Computed values

crystal & system & method & remark & result \\
\hline
freestanding (0001)-oriented film of wurtzite ZnO (P63mc, 7 cation layers thick) & 2×2 cell, with 2 × (OH⁻ added on the positive face and H⁺ added on the negative face), doped with 1 In for Zn and 1 N for O per 36 Å² cell, dopants in the outermost cation layer at the polarization's negative face & r2SCAN+rVV10 & not checked against measurements & mean bond-vector displacement upon doping in cation plane 1, counted from the positive polarization face 0.00 Å; mean bond-vector displacement upon doping in cation plane 2, counted from the positive polarization face 0.00 Å; mean bond-vector displacement upon doping in cation plane 3, counted from the positive polarization face 0.00 Å; mean bond-vector displacement upon doping in cation plane 4, counted from the positive polarization face 0.00 Å; mean bond-vector displacement upon doping in cation plane 5, counted from the positive polarization face 0.01 Å; mean bond-vector displacement upon doping in cation plane 6, counted from the positive polarization face 0.02 Å \\
substrate-free Hf0.5Zr0.5O2 film with a thickness of 6 cation layers, cut parallel to the (100) plane of the polar Pca21 crystal & P ∥ c, alternating Hf/Zr planes, 1×2 supercell, unpassivated, 2 Sm_Hf + 1 V_O per 51 Å² cell, dopants in the topmost cation layer of the face with the lower pre-doping vacuum level & r2SCAN+rVV10 & not checked against measurements; the doped film is only metastable & mean bond-vector displacement upon doping in cation plane 1, counted from the undoped film's higher-vacuum-level face 0.01 Å; mean bond-vector displacement upon doping in cation plane 2, counted from the undoped film's higher-vacuum-level face 0.02 Å; mean bond-vector displacement upon doping in cation plane 3, counted from the undoped film's higher-vacuum-level face 0.03 Å; mean bond-vector displacement upon doping in cation plane 4, counted from the undoped film's higher-vacuum-level face 0.13 Å; mean bond-vector displacement upon doping in cation plane 5, counted from the undoped film's higher-vacuum-level face 0.35 Å; mean bond-vector displacement upon doping in cation plane 6, counted from the undoped film's higher-vacuum-level face 0.86 Å \\
freestanding ZrO2 membrane with (101) faces and 6 cation layers, derived from the tetragonal P42/nmc polymorph & indexed on a 3.6 × 3.6 × 5.2 Å cell, clean surfaces, 1 Ti substituting for Zr per 45 Å² cell, dopants in the central layers & r2SCAN+rVV10 & not checked against measurements & average bond-vector change from doping in the 1-from-surface cation layer, both-face mean 0.09 Å; average bond-vector change from doping in the 2-from-surface cation layer, both-face mean 0.09 Å; average bond-vector change from doping in the 3-from-surface cation layer, both-face mean 0.14 Å \\
a free-standing (010) film of 6 cation layers cut from polar orthorhombic (Pca21) HfO2 & polar axis c, 2×1 cell, bare, doped with 2 Al for Hf and 1 O vacancy per 53 Å² cell, dopants in the outermost cation layer at the face with the higher vacuum level before doping & r2SCAN+rVV10 & not checked against measurements & mean bond-vector displacement upon doping in cation plane 1, counted from the undoped film's higher-vacuum-level face 0.53 Å; mean bond-vector displacement upon doping in cation plane 2, counted from the undoped film's higher-vacuum-level face 0.19 Å; mean bond-vector displacement upon doping in cation plane 3, counted from the undoped film's higher-vacuum-level face 0.06 Å; mean bond-vector displacement upon doping in cation plane 4, counted from the undoped film's higher-vacuum-level face 0.02 Å; mean bond-vector displacement upon doping in cation plane 5, counted from the undoped film's higher-vacuum-level face 0.01 Å; mean bond-vector displacement upon doping in cation plane 6, counted from the undoped film's higher-vacuum-level face 0.01 Å \\
freestanding ZrO2 membrane with (101) faces and 6 cation layers, derived from the tetragonal P42/nmc polymorph & indexed on a 3.6 × 3.6 × 5.2 Å cell, with 2 H2O taken up on each face, doped with 1 Ge for Zr per 45 Å² cell, dopants in the middle layers & r2SCAN+rVV10 & not checked against measurements & average bond-vector change from doping in the 1-from-surface cation layer, both-face mean 0.04 Å; average bond-vector change from doping in the 2-from-surface cation layer, both-face mean 0.08 Å; average bond-vector change from doping in the 3-from-surface cation layer, both-face mean 0.17 Å \\